Relaxed structures from a DFT study of interstitial F in a stack of amorphous Ta2O5 between TiN(001) electrodes with 5.2 more O per nm²

They can include metastable forms and reference structures, such as a clean host or a free molecule. Learned potentials proposed many of the starting structures, and made any amorphous part.

A periodic cell (FN65O112Ta40Ti65), relaxed in r2SCAN:
283
Lattice="10.79 0 0 0 10.79 0 -1.1909 1.031 29.9205" pbc="T T T"
Ti 9.679 1.395 0.021
Ti 10.474 7.949 0.003
Ti 7.158 2.957 0.08
Ti 0.629 3.834 0.081
Ti 6.379 7.186 0.061
Ti 1.362 10.477 0.099
N 5.09 2.569 0.231
N 2.643 4.257 0.183
N 0.124 5.926 0.228
N 4.257 6.774 0.222
N 8.434 7.555 0.22
N 7.588 0.914 0.279
N 0.992 1.77 0.271
N 9.255 3.389 0.279
N 6.801 5.057 0.254
N 1.822 8.428 0.26
N 5.969 9.261 0.258
N 10.095 10.061 0.272
N 3.443 0.135 0.366
Ti 5.53 0.522 0.365
N 5.532 0.525 2.303
N 9.686 1.351 2.3
Ti 0.977 1.778 2.333
N 3.038 2.191 2.335
Ti 5.076 2.651 2.339
N 7.183 3.004 2.276
Ti 9.26 3.437 2.321
N 0.558 3.848 2.266
Ti 2.643 4.257 2.289
N 4.7 4.678 2.261
Ti 6.781 5.098 2.293
N 8.851 5.496 2.293
Ti 0.132 5.921 2.292
N 2.207 6.331 2.269
Ti 4.266 6.731 2.278
N 6.359 7.152 2.262
Ti 8.441 7.562 2.306
N 10.509 7.984 2.272
Ti 1.817 8.392 2.305
N 3.873 8.822 2.301
N 8.022 9.643 2.291
Ti 10.097 10.056 2.321
N 1.369 10.478 2.287
Ti 3.406 0.119 2.369
Ti 7.656 0.925 2.361
Ti 5.943 9.184 2.351
Ti 5.533 0.523 4.4
Ti 9.677 1.358 4.438
N 0.966 1.77 4.439
N 5.115 2.603 4.443
Ti 7.191 3.017 4.422
N 9.265 3.428 4.435
Ti 0.545 3.856 4.413
N 2.629 4.262 4.398
Ti 4.705 4.671 4.409
N 6.774 5.085 4.434
Ti 8.847 5.495 4.425
N 0.128 5.916 4.408
Ti 2.205 6.335 4.428
N 4.285 6.745 4.412
Ti 6.362 7.156 4.406
N 8.428 7.572 4.429
Ti 10.495 7.976 4.435
N 1.791 8.405 4.411
Ti 3.871 8.82 4.444
N 5.945 9.232 4.442
Ti 8.016 9.649 4.43
N 10.088 10.067 4.435
Ti 1.377 10.474 4.425
N 7.609 0.935 4.46
Ti 3.049 2.194 4.462
N 3.452 10.899 4.46
Ti 0.951 1.756 6.54
N 0.544 3.846 6.548
Ti 2.64 4.266 6.51
Ti 0.097 5.906 6.513
Ti 4.32 6.705 6.529
Ti 1.789 8.421 6.505
Ti 10.074 10.086 6.541
N 5.534 0.525 6.559
Ti 7.61 0.921 6.569
N 9.676 1.356 6.597
N 3.05 2.193 6.627
Ti 5.158 2.618 6.569
N 7.203 3.012 6.59
Ti 9.253 3.427 6.557
N 4.712 4.666 6.564
Ti 6.778 5.096 6.592
N 8.84 5.506 6.559
N 2.203 6.334 6.551
N 6.352 7.156 6.574
Ti 8.39 7.571 6.566
N 10.49 7.992 6.566
N 3.867 8.815 6.556
Ti 5.95 9.243 6.554
N 8.012 9.652 6.581
N 1.374 10.484 6.563
Ti 3.458 10.921 6.552
N 2.599 4.3 8.483
N 1.763 8.37 8.53
N 1.013 1.763 8.594
N 5.195 2.59 8.59
N 9.279 3.45 8.591
N 6.801 5.093 8.626
N 0.115 5.916 8.584
N 4.276 6.702 8.585
N 8.39 7.578 8.612
N 5.915 9.247 8.576
N 10.076 10.079 8.626
N 3.433 10.934 8.605
N 7.615 0.928 8.672
Ti 2.203 6.308 8.735
Ti -0.265 8.004 8.714
Ti 3.844 8.756 8.728
Ti 3.032 2.262 8.754
Ti 0.53 3.874 8.809
Ti 9.729 1.328 8.94
Ti 7.258 3.003 8.865
Ti 1.376 10.468 8.886
Ti 5.47 0.504 9.025
Ti 8.839 5.556 9.04
Ti 6.301 7.162 8.975
Ti 7.981 9.668 8.978
Ti 4.652 4.579 9.134
O 3.666 3.308 10.429
O 3.632 8.774 10.494
O 0.605 3.697 10.57
O 2.27 6.048 10.624
O -0.317 7.961 10.562
O 1.542 10.264 10.632
O 10.064 1.422 10.72
O 7.513 3.084 10.676
F 5.246 5.144 10.735
O 6.167 7.559 10.718
O 5.064 11.103 10.744
O 8.921 5.811 10.818
O 7.715 9.598 10.76
Ta 3.303 10.366 11.515
O 2.763 1.411 11.671
Ta 9.775 7.159 12.048
Ta 0.204 2.459 12.059
Ta 6.623 8.763 12.171
Ta 3.793 2.954 12.334
O 5.649 2.757 12.406
Ta 2.093 5.566 12.372
Ta 7.469 3.378 12.538
O 9.5 3.334 12.662
O 4.678 9.445 12.705
O 1.756 3.581 12.768
O 0.228 5.925 12.767
O 8.072 7.717 12.793
O 3.856 4.795 13.011
O -0.183 8.617 13.05
O 0.587 0.964 13.212
O 6.967 5.053 13.2
O 2.72 7.122 13.155
O 2.431 9.853 13.245
O 6.971 10.324 13.282
O 5.502 7.461 13.524
O 7.666 2.17 13.987
Ta 0.521 10.011 14.045
O 3.796 1.889 14.071
Ta 3.718 8.449 14.134
O 9.411 10.571 14.261
Ta 5.771 5.805 14.552
Ta 7.765 11.218 14.733
O 1.61 8.42 15.07
O 5.466 3.989 15.268
O 4.219 6.786 15.466
O 7.119 6.455 15.62
O 4.206 9.628 15.565
O 5.948 1.003 15.747
Ta 4.502 2.398 15.668
O 7.176 9.662 15.882
O 0.469 10.42 15.948
O 9.673 7.944 15.968
O 2.957 3.395 16.139
O 0.898 5.784 16.383
O 8.826 1.048 16.576
Ta 0.773 7.623 16.626
O 0.476 2.669 16.712
Ta 7.916 8.078 16.652
Ta 5.325 10.253 17.051
Ta 0.017 0.966 17.2
O 4.103 1.258 17.337
Ta 1.708 4.209 17.318
O 5.738 8.318 17.269
O 2.522 7.901 17.44
Ta 4.147 6.904 17.541
O 7.637 3.244 17.609
O 5.527 5.444 17.556
O 3.014 5.411 17.939
O 8.305 6.516 17.995
Ta 7.188 5.001 18.148
O 8.433 8.995 18.18
O 6.644 11.123 18.248
O 1.517 11.209 18.262
Ta 8.046 1.536 18.414
O 0.045 7.847 18.439
O 4.088 10.017 18.646
O 2.453 2.899 18.764
O 0.465 4.404 18.829
O 9.819 0.988 18.855
Ta 3.092 1.02 19.153
O 4.544 7.401 19.285
Ta 9.282 7.864 19.586
O 7.032 4.918 19.924
O 8.073 2.388 20.136
O 4.656 1.402 20.316
Ta 1.223 3.585 20.346
Ta 3.652 8.74 20.314
O 7.308 7.953 20.352
O 9.15 6.331 20.627
O 2.628 10.391 20.708
O 1.846 1.771 20.781
O 2.466 4.761 20.949
O 9.465 9.141 20.979
O 7.019 10.754 21.007
O 2.675 7.435 21.153
O -0.428 3.517 21.282
O 5.347 6.002 21.505
Ta 7.219 6.341 21.466
O 4.889 9.041 21.597
Ta 8.534 3.172 21.847
Ta 5.644 1.028 21.914
Ta 7.815 9.358 21.981
Ta 3.551 5.887 22.198
O 6.68 2.449 22.334
O 8.005 4.844 22.468
Ta 2.105 11.487 22.477
O 7.295 7.675 22.858
O 4.045 1.411 22.961
O 0.457 11.011 23.119
O 4 4.319 23.164
O 1.79 5.886 23.227
O 9.18 2.187 23.294
O 1.859 2.415 23.332
O 8.733 10.208 23.343
O 6.003 10.323 23.308
O 4.13 7.26 23.449
O 2.952 9.944 23.449
Ta 4.554 9.08 23.704
Ta 3.357 2.97 24.403
Ta 9.717 11.522 24.417
Ta 1.417 5.933 24.989
O 0.495 7.647 24.999
O 5.195 3.036 25.275
O 2.484 4.279 25.389
O -0.209 5.074 25.468
O 4.793 8.748 25.548
O 0.317 1.414 25.567
O 3.045 1.468 25.691
O 8.371 1.268 25.753
O 9.586 10.028 25.849
O 7.907 4.278 25.852
O 5.529 5.919 25.943
O 2.712 6.946 26
Ta 6.124 4.183 26.348
O 1.338 9.864 26.302
O 9.226 7.245 26.372
Ta -0.053 8.592 26.517
Ta 9.174 5.46 26.716
Ta 4.402 7.224 26.7
Ta 1.694 11.694 26.834
Ta 8.816 11.222 27.411
O 1.907 2.553 28.028
O 7.658 6.039 28.036
O 0.804 7.639 28.018
O 5.88 3.763 28.115
O 3.746 5.895 28.094
O 9.388 9.28 28.133
O 7.098 10.739 28.087
O -0.049 11.494 28.123
O 8.569 2.223 28.177
O -0.621 4.864 28.168
O 5.07 8.198 28.164
O 2.748 10.569 28.177
Ti 1.873 3.105 29.703
Ti 3.505 5.698 29.823
Ti 7.635 6.428 29.751
Ti 1.029 7.435 29.79
Ti 2.707 9.954 29.82
Ti 6.803 10.697 29.892

A periodic cell (FN65O112Ta40Ti65), relaxed in r2SCAN:
283
Lattice="10.79 0 0 0 10.79 0 -1.1909 1.031 29.9205" pbc="T T T"
Ti 9.648 1.341 0.038
Ti 10.444 7.901 0.01
Ti 7.125 2.899 0.086
Ti 0.602 3.777 0.087
Ti 6.35 7.134 0.092
Ti 1.331 10.422 0.105
N 2.611 4.203 0.213
N 0.096 5.871 0.247
N 8.405 7.503 0.237
N 7.56 0.86 0.297
N 0.965 1.717 0.29
N 5.062 2.513 0.257
N 9.226 3.333 0.295
N 6.769 5 0.27
N 4.225 6.718 0.251
N 1.793 8.376 0.282
N 5.939 9.208 0.278
N 10.065 10.005 0.294
N 3.414 0.08 0.386
Ti 5.504 0.465 0.388
N 5.503 0.467 2.328
N 9.659 1.294 2.321
N 7.154 2.946 2.299
Ti 9.234 3.381 2.339
N 0.529 3.792 2.289
Ti 2.608 4.199 2.312
N 4.668 4.62 2.294
Ti 6.752 5.034 2.303
N 8.821 5.44 2.309
Ti 0.106 5.866 2.308
N 2.178 6.274 2.303
Ti 4.234 6.678 2.3
N 6.33 7.094 2.281
Ti 8.414 7.503 2.321
N 10.481 7.927 2.297
Ti 1.787 8.338 2.328
N 3.844 8.764 2.332
N 7.994 9.585 2.317
Ti 10.07 9.999 2.342
N 1.341 10.421 2.308
Ti 7.627 0.871 2.382
Ti 0.948 1.72 2.353
N 3.01 2.135 2.369
Ti 5.043 2.59 2.366
Ti 5.915 9.13 2.37
Ti 3.378 10.844 2.392
Ti 5.515 0.454 4.426
Ti 7.16 2.959 4.446
Ti 0.514 3.801 4.445
N 2.599 4.205 4.428
Ti 4.672 4.621 4.447
N 6.744 5.024 4.447
Ti 8.816 5.438 4.434
N 0.098 5.859 4.431
N 4.258 6.685 4.445
Ti 6.341 7.097 4.415
N 1.762 8.345 4.439
Ti 1.344 10.411 4.445
N 7.582 0.875 4.483
Ti 9.641 1.3 4.456
N 0.932 1.709 4.453
Ti 3.016 2.132 4.513
N 5.089 2.541 4.463
N 9.233 3.371 4.457
Ti 2.175 6.273 4.469
N 8.401 7.511 4.455
Ti 10.464 7.917 4.463
Ti 3.846 8.753 4.479
N 5.921 9.167 4.466
Ti 7.994 9.584 4.455
N 10.06 10.007 4.46
N 3.424 10.833 4.477
Ti 2.611 4.221 6.541
Ti 0.056 5.857 6.544
Ti 1.762 8.357 6.536
N 5.513 0.458 6.586
Ti 7.597 0.87 6.592
N 9.64 1.302 6.619
Ti 0.89 1.68 6.55
N 3.013 2.12 6.625
Ti 5.134 2.545 6.568
N 7.168 2.946 6.615
Ti 9.205 3.39 6.59
N 0.514 3.789 6.576
N 4.674 4.604 6.586
Ti 6.747 5.04 6.636
N 8.805 5.446 6.551
N 2.182 6.273 6.6
Ti 4.31 6.666 6.562
N 6.333 7.091 6.578
Ti 8.36 7.481 6.619
N 10.462 7.932 6.597
N 3.847 8.747 6.599
Ti 5.94 9.163 6.591
N 7.994 9.585 6.609
Ti 10.053 10.022 6.569
N 1.344 10.418 6.583
Ti 3.43 10.822 6.56
N 0.951 1.692 8.593
Ti 3.003 2.111 8.613
N 9.251 3.433 8.626
N 2.603 4.192 8.565
N 6.677 4.941 8.583
N 0.082 5.87 8.614
N 1.744 8.33 8.576
N 5.917 9.166 8.596
N 3.425 10.855 8.62
N 7.593 0.885 8.697
N 5.096 2.514 8.669
N 4.287 6.666 8.681
N 8.385 7.48 8.663
Ti -0.267 7.935 8.746
N 10.059 10.049 8.655
Ti 0.51 3.833 8.764
Ti 2.176 6.26 8.776
Ti 3.81 8.718 8.752
Ti 7.203 2.979 8.911
Ti 5.506 0.443 8.971
Ti 9.702 1.304 8.997
Ti 4.614 4.544 8.999
Ti 8.003 9.618 8.98
Ti 1.33 10.443 8.954
Ti 6.256 7.124 9.236
Ti 8.784 5.521 9.334
O 0.7 3.667 10.536
F 7.232 6.025 10.565
O -0.284 8.074 10.583
O 3.53 8.87 10.552
O 7.564 3.229 10.705
O 2.137 6.13 10.666
O 7.801 9.551 10.743
O 1.587 10.53 10.701
O 5.249 10.998 10.707
O 10.017 1.487 10.801
O 4.295 4.29 10.766
O 5.834 7.845 10.865
O 9.483 5.718 10.995
O 3.232 1.735 11.22
Ta 3.438 10.488 11.451
Ta 0.231 2.577 12.018
Ta 9.944 7.259 12.122
Ta 6.683 8.867 12.226
Ta 3.954 3.121 12.327
Ta 2.242 5.737 12.436
O 5.783 2.792 12.463
Ta 7.569 3.507 12.592
O 9.594 3.487 12.713
O 1.996 3.744 12.673
O 8.199 7.758 12.719
O 4.762 9.598 12.733
O 0.494 6.152 13.011
O 3.022 7.325 12.985
O -0.059 8.82 13.013
O 0.829 1.172 13.166
O 6.997 5.154 13.246
O 2.554 10.085 13.216
O 7.089 10.479 13.226
O 4.114 5.015 13.319
O 5.706 7.644 13.681
O 3.856 2.079 14.046
O 7.767 2.315 14.049
Ta 0.645 10.204 13.997
Ta 3.775 8.645 14.161
O 9.553 10.831 14.161
Ta 5.608 5.838 14.469
Ta 7.87 0.54 14.72
O 1.751 8.532 14.93
O 5.633 4.027 15.368
O 4.202 6.929 15.453
O 4.258 9.823 15.585
Ta 4.593 2.489 15.687
O 6.033 1.096 15.754
O 7.047 6.35 15.811
O 9.722 7.96 15.788
O 7.259 9.716 15.773
O 0.531 10.449 15.92
O 3.093 3.561 16.186
O 0.98 5.857 16.243
O 8.898 1.103 16.532
Ta 0.829 7.693 16.462
Ta 7.974 8.103 16.514
O 0.596 2.716 16.612
Ta 5.395 10.342 17.083
Ta 0.101 1.054 17.161
O 5.766 8.423 17.237
Ta 1.764 4.328 17.301
O 2.533 8.043 17.336
O 4.186 1.386 17.363
O 7.634 3.348 17.485
O 5.317 5.475 17.538
Ta 4.14 7.035 17.541
Ta 7.119 5.159 17.724
O 8.406 6.587 17.876
O 2.898 5.608 18.022
O 8.539 9.032 18.015
O 6.752 11.191 18.246
O 1.573 11.287 18.227
Ta 8.088 1.686 18.327
O 0.12 7.828 18.266
O 4.128 10.117 18.637
O 9.888 1.246 18.801
O 2.496 2.997 18.758
O 0.446 4.423 18.759
Ta 3.135 1.129 19.15
O 4.56 7.558 19.269
Ta 9.353 7.802 19.39
O 7.03 5.149 19.544
O 7.996 2.449 20.084
O 7.397 7.982 20.167
Ta 1.193 3.645 20.304
Ta 3.651 8.862 20.331
O 4.668 1.35 20.357
O 9.214 6.312 20.48
O 2.551 10.449 20.664
O 1.876 1.86 20.759
O 9.638 9.102 20.801
O 2.393 4.84 20.955
O 7.063 10.671 21.133
O -0.456 3.47 21.244
Ta 7.22 6.314 21.19
O 2.727 7.51 21.153
O 5.342 6.001 21.396
O 4.842 9.264 21.644
Ta 8.508 3.114 21.812
Ta 8.059 9.26 21.839
Ta 5.633 0.925 21.984
O 7.931 4.807 22.243
Ta 3.574 5.933 22.171
O 6.687 2.35 22.352
Ta 2.06 11.542 22.444
O 7.438 7.625 22.641
O 3.971 1.47 22.925
O 3.981 4.353 23.148
O 0.404 11.059 23.072
O 1.811 5.954 23.224
O 9.152 2.174 23.318
O 1.791 2.452 23.335
O 8.77 10.127 23.327
O 4.2 7.296 23.402
O 2.847 9.989 23.448
O 5.821 10.446 23.538
Ta 4.452 9.147 23.769
Ta 3.331 2.974 24.356
Ta 9.684 11.49 24.395
Ta 1.384 5.911 24.969
O 0.443 7.627 25.001
O 5.156 3.057 25.279
O 2.443 4.271 25.361
O -0.255 5.044 25.442
O 0.282 1.368 25.571
O 4.632 8.759 25.613
O 3.006 1.471 25.675
O 8.339 1.222 25.758
O 7.862 4.258 25.854
O 9.564 9.991 25.86
O 5.49 5.929 25.966
O 2.649 6.9 26.02
O 1.325 9.829 26.307
Ta 6.081 4.185 26.364
O 9.208 7.201 26.417
Ta -0.076 8.565 26.523
Ta 9.159 5.412 26.715
Ta 4.337 7.204 26.726
Ta 1.671 11.668 26.814
Ta 8.788 11.185 27.407
O 1.881 2.507 28.043
O 0.784 7.61 28.039
O 5.841 3.723 28.128
O 3.688 5.852 28.115
O 7.624 5.979 28.05
O 9.355 9.239 28.148
O 7.071 10.695 28.099
O -0.077 11.447 28.135
O 8.544 2.178 28.195
O -0.642 4.813 28.177
O 5.035 8.146 28.196
O 2.722 10.531 28.185
Ti 1.847 3.047 29.717
Ti 3.47 5.647 29.841
Ti 7.606 6.37 29.76
Ti 0.998 7.387 29.8
Ti 2.679 9.91 29.818
Ti 6.778 10.643 29.897

A periodic cell (FN65O112Ta40Ti65), relaxed in r2SCAN:
283
Lattice="10.79 0 0 0 10.79 0 -1.1909 1.031 29.9205" pbc="T T T"
Ti 9.692 1.401 0.018
Ti 10.481 7.957 0.003
Ti 7.175 2.958 0.053
Ti 0.639 3.84 0.081
Ti 6.395 7.202 0.056
Ti 1.38 10.483 0.107
N 5.105 2.576 0.225
N 2.657 4.262 0.168
N 6.817 5.058 0.245
N 0.131 5.933 0.218
N 4.265 6.782 0.205
N 8.445 7.562 0.209
N 1.837 8.435 0.246
N 5.98 9.267 0.245
N 7.6 0.923 0.275
N 1.006 1.78 0.264
N 9.261 3.393 0.272
N 10.103 10.068 0.262
N 3.453 0.143 0.352
Ti 5.54 0.525 0.36
N 4.713 4.686 2.238
N 6.37 7.155 2.25
N 5.544 0.532 2.299
N 9.697 1.357 2.298
Ti 0.992 1.78 2.323
N 3.052 2.2 2.33
Ti 5.084 2.653 2.32
N 7.196 3.01 2.278
Ti 9.275 3.447 2.314
N 0.569 3.855 2.255
Ti 2.649 4.261 2.271
Ti 6.792 5.104 2.268
N 8.861 5.502 2.286
Ti 0.148 5.933 2.276
N 2.219 6.338 2.254
Ti 4.275 6.738 2.253
Ti 8.456 7.567 2.301
N 10.522 7.991 2.26
Ti 1.824 8.404 2.297
N 3.885 8.829 2.289
Ti 5.963 9.193 2.341
N 8.032 9.648 2.282
Ti 10.1 10.059 2.314
N 1.381 10.486 2.275
Ti 3.428 0.132 2.355
Ti 7.66 0.935 2.356
Ti 5.537 0.526 4.388
N 7.621 0.936 4.443
Ti 9.698 1.365 4.441
N 0.978 1.781 4.422
N 5.129 2.611 4.436
N 9.281 3.433 4.414
Ti 0.553 3.871 4.396
N 2.641 4.274 4.392
Ti 4.719 4.684 4.373
N 6.789 5.093 4.423
Ti 8.855 5.503 4.417
N 0.143 5.922 4.4
Ti 2.228 6.344 4.409
N 4.296 6.755 4.401
Ti 6.368 7.155 4.389
N 8.439 7.576 4.423
Ti 10.513 7.974 4.424
N 1.805 8.41 4.398
Ti 3.883 8.826 4.427
N 5.956 9.235 4.433
Ti 8.024 9.647 4.427
N 10.103 10.069 4.421
Ti 1.4 10.48 4.407
N 3.465 10.909 4.448
Ti 3.059 2.207 4.473
Ti 7.201 3.03 4.461
Ti 7.617 0.893 6.535
Ti 0.981 1.769 6.517
Ti 9.29 3.443 6.512
N 0.551 3.852 6.521
Ti 2.666 4.284 6.527
N 4.728 4.683 6.464
N 8.864 5.513 6.535
Ti 0.126 5.916 6.521
N 2.218 6.341 6.539
Ti 1.8 8.428 6.487
N 3.87 8.844 6.52
Ti 5.96 9.236 6.542
Ti 10.091 10.075 6.515
N 1.39 10.495 6.545
Ti 3.481 10.945 6.539
N 5.546 0.532 6.551
N 9.698 1.352 6.586
N 3.065 2.218 6.603
Ti 5.149 2.657 6.585
N 7.229 3.014 6.573
Ti 6.765 5.116 6.639
Ti 4.323 6.695 6.554
N 6.36 7.158 6.573
Ti 8.413 7.577 6.569
N 10.508 7.994 6.561
N 8.025 9.643 6.575
N 2.492 4.277 8.476
N 4.247 6.87 8.506
N 1.774 8.387 8.518
N 1.024 1.78 8.589
Ti 7.38 2.953 8.614
N 9.307 3.446 8.596
N 6.93 5.112 8.61
N 0.153 5.917 8.575
N 8.404 7.575 8.607
N 5.919 9.243 8.574
N 10.098 10.065 8.617
N 3.452 10.941 8.583
N 7.638 0.904 8.658
Ti 3.043 2.364 8.681
N 5.225 2.535 8.662
Ti 2.272 6.238 8.747
Ti -0.212 8.028 8.709
Ti 3.811 8.8 8.698
Ti 9.757 1.288 8.843
Ti 0.51 3.857 8.819
Ti 1.393 10.502 8.865
Ti 5.459 0.457 9.021
Ti 8.84 5.593 9.017
Ti 6.212 7.108 8.957
Ti 7.983 9.651 8.966
Ti 5.336 3.629 10.298
O 3.615 8.782 10.494
O 3.545 3.174 10.589
O 7.275 3.182 10.623
O 0.607 3.667 10.615
F 5.095 5.352 10.622
O 2.269 6.031 10.639
O -0.307 7.955 10.568
O 1.538 10.283 10.612
O 10.019 1.384 10.703
O 6.14 7.565 10.708
O 8.905 5.8 10.833
O 7.69 9.595 10.765
O 5.003 11.153 10.765
Ta 3.291 10.342 11.516
O 2.616 1.35 11.85
Ta 0.133 2.386 12.004
Ta 9.747 7.138 12.024
Ta 6.606 8.735 12.149
O 5.473 2.971 12.19
Ta 2.066 5.586 12.389
Ta 7.465 3.383 12.538
Ta 3.536 2.873 12.561
O 9.406 3.298 12.615
O 4.649 9.435 12.72
O 0.199 5.925 12.782
O 8.045 7.697 12.785
O 1.671 3.569 12.861
O 3.761 4.786 13.105
O 2.691 7.146 13.145
O -0.229 8.617 13.071
O 0.513 0.956 13.244
O 6.947 5.015 13.243
O 2.396 9.838 13.263
O 6.925 10.291 13.302
O 5.459 7.432 13.521
O 7.434 2.132 13.912
O 3.935 1.812 14.137
Ta 0.49 9.99 14.054
Ta 3.686 8.459 14.153
O 9.365 10.594 14.273
Ta 5.724 5.817 14.577
Ta 7.707 11.179 14.74
O 1.607 8.406 15.089
O 5.464 3.996 15.344
O 4.196 6.78 15.494
O 7.079 6.465 15.624
O 4.2 9.628 15.589
O 5.957 0.982 15.828
Ta 4.545 2.402 15.779
O 7.172 9.627 15.886
O 9.66 7.912 15.973
O 0.41 10.363 15.97
O 2.93 3.329 16.12
O 0.885 5.765 16.385
O 8.797 1.055 16.582
Ta 0.762 7.605 16.641
O 0.446 2.65 16.703
Ta 7.917 8.049 16.669
Ta 5.31 10.218 17.102
Ta -0.01 0.941 17.196
Ta 1.677 4.175 17.306
O 5.724 8.304 17.304
O 4.129 1.289 17.413
O 2.504 7.875 17.464
O 7.585 3.209 17.634
O 5.536 5.444 17.627
Ta 4.129 6.88 17.574
O 3.013 5.366 17.901
O 8.3 6.479 18.002
Ta 7.189 4.968 18.207
O 8.428 8.97 18.192
O 1.514 11.216 18.241
O 6.64 11.068 18.291
Ta 8.03 1.499 18.434
O 0.033 7.829 18.449
O 4.049 10.006 18.657
O 2.426 2.896 18.766
O 0.451 4.403 18.816
O 9.806 0.937 18.853
Ta 3.063 1.024 19.186
O 4.5 7.388 19.314
Ta 9.277 7.854 19.614
O 7.063 4.872 19.987
O 8.087 2.36 20.141
O 4.643 1.382 20.329
Ta 1.209 3.599 20.349
Ta 3.611 8.743 20.336
O 7.307 7.94 20.367
O 9.153 6.326 20.658
O 2.584 10.395 20.713
O 1.838 1.788 20.792
O 2.458 4.777 20.934
O 9.466 9.136 20.994
O 7.019 10.749 21.022
O 2.642 7.443 21.18
O -0.442 3.539 21.277
O 5.347 6.006 21.512
Ta 7.214 6.342 21.503
O 4.859 9.063 21.599
Ta 5.637 1.02 21.928
Ta 8.517 3.186 21.852
Ta 7.817 9.364 22.005
Ta 3.543 5.883 22.207
O 6.669 2.454 22.322
O 8 4.852 22.512
Ta 2.091 11.488 22.495
O 7.285 7.684 22.882
O 4.043 1.409 22.97
O 0.444 11.015 23.12
O 3.995 4.316 23.154
O 1.791 5.877 23.231
O 9.172 2.198 23.283
O 1.856 2.419 23.338
O 6 10.315 23.316
O 4.127 7.262 23.448
O 8.73 10.221 23.354
O 2.938 9.949 23.462
Ta 4.542 9.082 23.721
Ta 3.356 2.969 24.414
Ta 9.71 11.545 24.436
Ta 1.418 5.941 24.994
O 0.497 7.652 24.992
O 5.204 3.04 25.256
O 2.493 4.285 25.393
O -0.202 5.078 25.469
O 0.32 1.426 25.562
O 4.78 8.75 25.555
O 3.048 1.471 25.691
O 8.372 1.286 25.758
O 7.917 4.28 25.841
O 9.584 10.042 25.849
O 5.537 5.92 25.929
O 2.714 6.949 26.003
Ta 6.133 4.185 26.331
O 1.335 9.871 26.29
O 9.227 7.252 26.362
Ta -0.055 8.598 26.514
Ta 9.175 5.467 26.716
Ta 4.405 7.209 26.713
Ta 1.696 11.692 26.84
Ta 8.826 11.227 27.421
O 1.915 2.564 28.015
O 7.66 6.041 28.028
O 0.806 7.646 28.005
O 5.887 3.757 28.097
O 3.762 5.894 28.092
O 9.397 9.288 28.127
O 7.104 10.747 28.082
O -0.037 11.502 28.118
O 8.58 2.232 28.174
O -0.618 4.874 28.163
O 5.089 8.198 28.157
O 2.756 10.572 28.164
Ti 1.88 3.114 29.689
Ti 7.645 6.435 29.746
Ti 3.511 5.703 29.835
Ti 1.037 7.448 29.782
Ti 2.715 9.958 29.813
Ti 6.814 10.705 29.889
